Relaxed structures from a DFT study of Ti on Si's site at the Si core of the Lomer edge dislocation in SiC (F-43m)

They can include metastable forms and reference structures, such as a clean host or a free molecule. Learned potentials proposed many of the starting structures, and made any amorphous part.

The defect in the dipole's cell (C280Si279Ti), relaxed in r2SCAN:
560
Lattice="15.3561 -15.482 -1.5404 15.3562 15.482 1.5401 0 0 12.3218" pbc="T T T"
Si 15.312 -13.822 0
C 13.914 -12.653 0
C 16.966 -12.727 0
Si 15.744 -9.397 0
Si 18.822 -9.44 0
Si 12.736 -9.32 0
Si 9.729 -9.208 0
C 14.275 -8.264 0
C 17.309 -8.303 0
C 20.42 -8.337 -0.008
C 8.187 -8.195 0
C 11.27 -8.208 0
Si 6.649 -5.163 0
Si 9.726 -5.163 0
Si 12.735 -5.073 0
Si 15.731 -4.989 0
Si 18.819 -4.946 -0.001
Si 21.966 -4.878 0
Si 25.122 -4.878 0
C 8.187 -4.179 0
C 5.178 -4.06 0
C 11.197 -4.06 0
C 14.164 -3.907 0
C 17.214 -3.859 0
C 20.339 -3.79 0
C 26.749 -3.79 0
C 23.544 -3.692 0
Si 7.037 -1.041 -0.002
Si 9.338 -1.041 -0.002
Si 4.171 -0.683 -0.003
Si 12.204 -0.683 -0.003
Si 1.123 -0.584 0
Si 15.252 -0.584 0
Si 18.356 -0.516 0
Si 28.732 -0.516 0
Si 21.551 -0.365 0
Si 25.537 -0.365 0
C 15.065 -14.907 1.54
Si 14.069 -11.565 1.54
Si 17.113 -11.632 1.54
C 18.737 -10.561 1.54
C 15.656 -10.49 1.54
C 12.674 -10.375 1.54
Si 8.188 -7.184 1.54
Si 11.272 -7.187 1.541
Si 14.286 -7.196 1.54
Si 17.323 -7.191 1.54
Si 20.43 -7.197 1.54
Si 23.544 -7.205 1.54
C 6.641 -6.177 1.541
C 9.734 -6.177 1.541
C 12.777 -6.118 1.54
C 15.786 -6.082 1.54
C 18.863 -6.071 1.54
C 21.987 -6.033 1.54
Si 8.187 -3.176 1.54
Si 5.25 -3.018 1.54
Si 11.125 -3.018 1.54
Si 14.042 -2.823 1.54
Si 17.096 -2.758 1.54
Si 20.256 -2.666 1.54
Si 26.832 -2.666 1.54
Si 23.544 -2.537 1.54
C 6.772 -2.05 1.539
C 9.603 -2.051 1.539
C 3.928 -1.762 1.54
C 12.447 -1.761 1.54
C 15.465 -1.671 1.54
C 18.559 -1.612 1.54
C 28.528 -1.612 1.54
C 21.772 -1.48 1.54
C 25.316 -1.48 1.54
Si 6.226 1.414 1.533
Si 10.149 1.413 1.533
Si 3.044 1.595 1.54
Si 13.331 1.594 1.54
Si 16.419 1.66 1.54
Si 19.44 1.757 1.54
Si 27.648 1.757 1.54
Si 22.255 2.085 1.54
Si 24.832 2.085 1.54
C 8.187 2.296 1.482
C 4.779 2.651 1.541
C 11.596 2.651 1.541
C 14.765 2.755 1.541
C 17.817 2.828 1.54
C 20.701 3.047 1.54
C 26.386 3.047 1.54
C 23.544 3.321 1.54
Si 6.604 5.962 1.539
Si 9.771 5.962 1.539
Si 12.909 6.042 1.54
Si 15.987 6.085 1.541
Si 18.995 6.162 1.541
Si 22.003 6.274 1.54
C 8.187 7.113 1.542
C 11.311 7.145 1.533
C 14.422 7.179 1.54
C 17.457 7.217 1.54
C 20.461 7.274 1.54
Si 18.996 10.409 1.54
Si 12.913 10.536 1.54
Si 16 10.493 1.54
C 14.517 11.623 1.54
C 17.567 11.574 1.54
Si 15.312 -13.822 3.081
C 13.914 -12.653 3.081
C 16.966 -12.727 3.08
Si 15.744 -9.397 3.08
Si 18.822 -9.44 3.081
Si 12.736 -9.32 3.081
Si 9.729 -9.208 3.081
C 14.274 -8.264 3.081
C 17.309 -8.303 3.081
C 20.42 -8.337 3.088
C 8.187 -8.195 3.081
C 11.27 -8.208 3.081
Si 6.649 -5.162 3.081
Si 9.726 -5.162 3.081
Si 12.734 -5.072 3.081
Si 15.731 -4.989 3.081
Si 18.819 -4.946 3.081
Si 21.966 -4.878 3.081
Si 25.122 -4.878 3.081
C 8.187 -4.177 3.081
C 5.178 -4.059 3.081
C 11.197 -4.059 3.081
C 14.164 -3.907 3.081
C 17.214 -3.859 3.081
C 20.339 -3.79 3.081
C 26.749 -3.79 3.081
C 23.544 -3.691 3.081
Si 7.038 -1.044 3.081
Si 9.337 -1.044 3.081
Si 4.173 -0.682 3.081
Si 12.201 -0.682 3.081
Si 1.123 -0.584 3.081
Si 15.251 -0.584 3.081
Si 18.356 -0.516 3.081
Si 28.732 -0.516 3.081
Si 21.551 -0.365 3.081
Si 25.537 -0.365 3.081
C 5.891 0.367 3.081
C 10.484 0.367 3.081
C 2.796 0.512 3.081
C 13.578 0.512 3.081
C 16.666 0.575 3.081
C 19.762 0.672 3.081
C 27.326 0.672 3.081
C 22.725 1.068 3.081
C 24.362 1.068 3.081
Ti 8.187 3.577 3.08
Si 4.884 3.767 3.081
Si 11.491 3.767 3.081
Si 14.618 3.85 3.081
Si 17.662 3.917 3.081
Si 20.611 4.099 3.081
Si 26.477 4.099 3.081
Si 23.544 4.287 3.081
C 6.499 4.846 3.081
C 9.875 4.846 3.081
C 12.994 4.921 3.081
C 16.075 4.992 3.081
C 19.057 5.107 3.081
C 22.014 5.269 3.081
C 25.073 5.269 3.081
Si 11.301 8.285 3.081
Si 14.409 8.29 3.081
Si 17.445 8.286 3.081
Si 20.459 8.295 3.081
C 9.744 9.449 3.081
C 12.868 9.411 3.081
C 15.945 9.4 3.081
C 18.954 9.364 3.081
Si 14.635 12.724 3.081
Si 17.689 12.659 3.08
C 16.266 13.811 3.081
C 15.065 -14.907 4.621
Si 14.073 -11.565 4.621
Si 17.122 -11.633 4.62
C 18.759 -10.561 4.62
C 15.663 -10.49 4.621
C 12.677 -10.375 4.621
Si 8.188 -7.184 4.621
Si 11.272 -7.187 4.621
Si 14.286 -7.196 4.621
Si 17.323 -7.191 4.621
Si 20.429 -7.196 4.624
Si 23.544 -7.205 4.62
C 6.641 -6.177 4.621
C 9.734 -6.177 4.621
C 12.777 -6.119 4.621
C 15.786 -6.082 4.621
C 18.863 -6.07 4.623
C 21.988 -6.033 4.622
Si 8.187 -3.176 4.622
Si 5.25 -3.018 4.622
Si 11.125 -3.018 4.622
Si 14.042 -2.823 4.621
Si 17.096 -2.758 4.621
Si 20.256 -2.666 4.621
Si 26.831 -2.666 4.621
Si 23.544 -2.537 4.621
C 6.772 -2.05 4.622
C 9.603 -2.051 4.622
C 3.928 -1.762 4.622
C 12.447 -1.761 4.622
C 15.465 -1.671 4.621
C 18.559 -1.612 4.621
C 28.528 -1.612 4.621
C 21.772 -1.48 4.621
C 25.316 -1.48 4.621
Si 6.225 1.413 4.628
Si 10.149 1.413 4.628
Si 3.044 1.595 4.621
Si 13.331 1.595 4.621
Si 16.419 1.66 4.621
Si 19.44 1.757 4.621
Si 27.648 1.757 4.621
Si 22.255 2.085 4.621
Si 24.832 2.085 4.621
C 4.779 2.651 4.62
C 11.596 2.651 4.62
C 14.765 2.755 4.621
C 17.817 2.829 4.621
C 20.702 3.047 4.621
C 26.386 3.047 4.621
C 23.544 3.322 4.621
Si 6.604 5.962 4.623
Si 9.771 5.962 4.623
Si 12.909 6.042 4.621
Si 15.987 6.085 4.621
Si 18.995 6.162 4.621
Si 22.003 6.274 4.621
C 8.187 7.113 4.62
C 11.311 7.145 4.629
C 14.422 7.179 4.621
C 17.457 7.218 4.621
C 20.461 7.274 4.621
Si 18.997 10.41 4.621
Si 12.913 10.536 4.622
Si 16 10.493 4.621
C 14.517 11.623 4.621
C 17.567 11.575 4.621
C 8.188 2.297 4.679
Si 15.313 -13.821 6.161
C 13.915 -12.653 6.161
C 16.967 -12.726 6.161
Si 15.747 -9.397 6.161
Si 18.828 -9.442 6.161
Si 12.737 -9.32 6.161
Si 9.729 -9.208 6.161
C 20.431 -8.352 6.161
C 14.276 -8.265 6.161
C 17.314 -8.305 6.161
C 8.187 -8.196 6.161
C 11.27 -8.208 6.161
Si 6.649 -5.163 6.162
Si 9.726 -5.163 6.162
Si 12.735 -5.073 6.161
Si 15.732 -4.989 6.161
Si 18.819 -4.946 6.162
Si 21.966 -4.878 6.161
Si 25.121 -4.878 6.161
C 8.187 -4.179 6.162
C 5.178 -4.06 6.162
C 11.197 -4.06 6.162
C 14.165 -3.907 6.161
C 17.214 -3.859 6.162
C 20.339 -3.79 6.162
C 26.748 -3.79 6.162
C 23.544 -3.691 6.162
Si 7.037 -1.041 6.163
Si 9.339 -1.042 6.163
Si 4.171 -0.683 6.164
Si 12.204 -0.683 6.164
Si 1.123 -0.584 6.161
Si 15.252 -0.584 6.161
Si 18.356 -0.516 6.161
Si 28.732 -0.516 6.161
Si 21.551 -0.365 6.161
Si 25.537 -0.365 6.161
C 5.883 0.365 6.168
C 10.492 0.364 6.168
C 2.795 0.512 6.162
C 13.58 0.512 6.161
C 16.666 0.575 6.161
C 19.762 0.672 6.161
C 27.325 0.672 6.161
C 22.725 1.068 6.161
C 24.362 1.068 6.161
Si 8.187 3.572 6.164
Si 4.905 3.759 6.16
Si 11.47 3.759 6.16
Si 14.609 3.849 6.161
Si 17.658 3.917 6.161
Si 20.609 4.099 6.161
Si 26.478 4.099 6.161
Si 23.544 4.287 6.161
C 6.594 4.783 6.157
C 9.78 4.782 6.157
C 12.972 4.921 6.16
C 16.068 4.992 6.161
C 19.054 5.107 6.161
C 22.013 5.269 6.161
C 25.074 5.269 6.161
Si 11.302 8.286 6.165
Si 14.408 8.29 6.162
Si 17.445 8.286 6.161
Si 20.459 8.295 6.161
C 9.744 9.449 6.162
C 12.868 9.412 6.164
C 15.945 9.4 6.162
C 18.954 9.363 6.161
Si 14.635 12.724 6.162
Si 17.689 12.659 6.161
C 16.266 13.811 6.161
C 15.066 -14.907 7.701
Si 14.073 -11.565 7.701
Si 17.123 -11.632 7.701
C 18.76 -10.561 7.701
C 15.664 -10.49 7.701
C 12.677 -10.375 7.701
Si 8.188 -7.184 7.701
Si 11.273 -7.188 7.701
Si 14.287 -7.197 7.701
Si 17.325 -7.193 7.701
Si 20.435 -7.203 7.701
Si 23.544 -7.207 7.701
C 6.64 -6.178 7.701
C 9.734 -6.178 7.701
C 12.778 -6.119 7.701
C 15.788 -6.083 7.701
C 18.867 -6.074 7.701
C 21.988 -6.035 7.701
Si 8.188 -3.177 7.702
Si 5.25 -3.018 7.702
Si 11.125 -3.018 7.702
Si 14.042 -2.824 7.702
Si 17.096 -2.758 7.701
Si 20.256 -2.665 7.701
Si 26.831 -2.666 7.701
Si 23.544 -2.536 7.701
C 6.771 -2.051 7.702
C 9.604 -2.051 7.702
C 3.927 -1.763 7.703
C 12.448 -1.763 7.703
C 15.465 -1.671 7.701
C 18.559 -1.611 7.701
C 28.528 -1.611 7.701
C 21.772 -1.48 7.701
C 25.316 -1.48 7.701
Si 6.228 1.431 7.702
Si 10.147 1.43 7.702
Si 3.045 1.596 7.701
Si 13.33 1.596 7.701
Si 16.419 1.661 7.701
Si 19.439 1.757 7.701
Si 27.648 1.758 7.701
Si 22.255 2.085 7.701
Si 24.832 2.085 7.701
C 8.187 2.409 7.708
C 4.778 2.655 7.701
C 11.597 2.654 7.701
C 14.763 2.756 7.701
C 17.816 2.829 7.701
C 20.701 3.047 7.701
C 26.386 3.048 7.701
C 23.544 3.322 7.701
Si 6.622 5.946 7.701
Si 9.753 5.946 7.701
Si 12.903 6.039 7.701
Si 15.984 6.084 7.701
Si 18.994 6.162 7.701
Si 22.002 6.274 7.701
C 8.187 7.111 7.701
C 11.3 7.13 7.701
C 14.417 7.177 7.701
C 17.455 7.217 7.701
C 20.461 7.274 7.701
Si 18.996 10.409 7.702
Si 12.912 10.536 7.703
Si 15.999 10.493 7.702
C 14.517 11.623 7.702
C 17.566 11.574 7.702
Si 15.312 -13.821 9.242
C 13.915 -12.653 9.242
C 16.967 -12.726 9.242
Si 15.747 -9.397 9.242
Si 18.828 -9.442 9.242
Si 12.737 -9.32 9.242
Si 9.729 -9.208 9.242
C 20.431 -8.352 9.242
C 14.276 -8.265 9.242
C 17.314 -8.305 9.242
C 8.187 -8.196 9.242
C 11.27 -8.208 9.242
Si 6.649 -5.163 9.242
Si 9.726 -5.163 9.242
Si 12.735 -5.073 9.241
Si 15.732 -4.99 9.241
Si 18.819 -4.946 9.24
Si 21.966 -4.878 9.241
Si 25.121 -4.878 9.241
C 8.187 -4.179 9.242
C 5.178 -4.061 9.242
C 11.197 -4.061 9.241
C 14.165 -3.909 9.241
C 17.214 -3.859 9.241
C 20.339 -3.79 9.241
C 26.748 -3.79 9.241
C 23.544 -3.691 9.241
Si 7.037 -1.041 9.242
Si 9.338 -1.042 9.242
Si 4.174 -0.681 9.242
Si 12.201 -0.681 9.242
Si 1.124 -0.584 9.242
Si 15.251 -0.584 9.242
Si 18.355 -0.516 9.242
Si 28.732 -0.516 9.241
Si 21.551 -0.364 9.242
Si 25.537 -0.365 9.241
C 5.894 0.373 9.242
C 10.48 0.373 9.242
C 2.797 0.513 9.242
C 13.577 0.513 9.242
C 16.665 0.575 9.242
C 19.762 0.672 9.242
C 27.326 0.672 9.241
C 22.725 1.068 9.242
C 24.362 1.068 9.242
Si 8.187 3.581 9.242
Si 4.906 3.761 9.242
Si 11.469 3.76 9.242
Si 14.608 3.849 9.242
Si 17.658 3.917 9.242
Si 20.609 4.099 9.242
Si 26.478 4.099 9.241
Si 23.544 4.287 9.242
C 6.596 4.784 9.242
C 9.779 4.784 9.242
C 12.971 4.921 9.242
C 16.067 4.992 9.242
C 19.054 5.107 9.242
C 22.013 5.269 9.242
C 25.074 5.269 9.241
Si 11.296 8.279 9.242
Si 14.406 8.289 9.242
Si 17.444 8.285 9.241
Si 20.458 8.294 9.241
C 9.743 9.447 9.242
C 12.864 9.408 9.242
C 15.943 9.399 9.241
C 18.953 9.363 9.241
Si 14.635 12.724 9.242
Si 17.689 12.658 9.242
C 16.266 13.811 9.242
C 15.065 -14.907 10.782
Si 14.073 -11.565 10.782
Si 17.122 -11.633 10.782
C 18.759 -10.561 10.783
C 15.663 -10.49 10.782
C 12.677 -10.375 10.782
Si 8.188 -7.184 10.782
Si 11.272 -7.188 10.782
Si 14.286 -7.196 10.782
Si 17.324 -7.191 10.781
Si 20.43 -7.196 10.778
Si 23.544 -7.206 10.782
C 6.641 -6.177 10.782
C 9.734 -6.177 10.782
C 12.777 -6.119 10.782
C 15.787 -6.082 10.781
C 18.863 -6.07 10.779
C 21.988 -6.033 10.781
Si 8.187 -3.177 10.781
Si 5.25 -3.018 10.781
Si 11.125 -3.019 10.781
Si 14.042 -2.824 10.781
Si 17.096 -2.758 10.781
Si 20.256 -2.666 10.781
Si 26.831 -2.666 10.781
Si 23.544 -2.536 10.782
C 6.771 -2.051 10.781
C 9.604 -2.051 10.781
C 3.926 -1.763 10.78
C 12.448 -1.763 10.78
C 15.465 -1.671 10.781
C 18.559 -1.612 10.782
C 28.528 -1.612 10.781
C 21.772 -1.48 10.782
C 25.316 -1.48 10.782
Si 6.228 1.431 10.781
Si 10.147 1.431 10.781
Si 3.045 1.596 10.782
Si 13.33 1.596 10.782
Si 16.419 1.661 10.782
Si 19.439 1.757 10.782
Si 27.648 1.758 10.782
Si 22.255 2.085 10.782
Si 24.832 2.085 10.782
C 8.187 2.409 10.775
C 4.778 2.654 10.782
C 11.597 2.654 10.782
C 14.763 2.756 10.782
C 17.816 2.829 10.782
C 20.701 3.048 10.782
C 26.386 3.047 10.782
C 23.544 3.322 10.782
Si 6.622 5.946 10.783
Si 9.753 5.946 10.782
Si 12.903 6.039 10.782
Si 15.984 6.084 10.782
Si 18.994 6.162 10.782
Si 22.002 6.274 10.782
C 8.187 7.111 10.783
C 11.3 7.13 10.782
C 14.417 7.177 10.782
C 17.455 7.217 10.782
C 20.461 7.274 10.782
Si 18.996 10.409 10.782
Si 12.912 10.536 10.781
Si 15.999 10.492 10.781
C 14.517 11.623 10.781
C 17.566 11.573 10.782
C 5.882 0.365 12.315
C 10.492 0.364 12.315
C 2.795 0.512 12.322
C 13.58 0.512 12.322
C 16.666 0.575 12.322
C 19.762 0.672 12.322
C 27.326 0.672 12.322
C 22.725 1.068 12.322
C 24.362 1.068 12.322
Si 8.187 3.572 12.319
Si 4.905 3.759 12.324
Si 11.469 3.759 12.324
Si 14.609 3.849 12.323
Si 17.658 3.917 12.322
Si 20.609 4.099 12.322
Si 26.478 4.099 12.322
Si 23.544 4.287 12.322
C 6.594 4.782 12.326
C 9.78 4.782 12.326
C 12.972 4.921 12.323
C 16.068 4.992 12.322
C 19.054 5.107 12.322
C 22.013 5.269 12.322
C 25.074 5.269 12.322
Si 11.302 8.286 12.319
Si 14.408 8.29 12.321
Si 17.445 8.286 12.322
Si 20.459 8.294 12.322
C 9.744 9.449 12.321
C 12.868 9.412 12.32
C 15.944 9.4 12.322
C 18.954 9.363 12.322
Si 14.635 12.724 12.322
Si 17.689 12.658 12.321
C 16.266 13.811 12.322
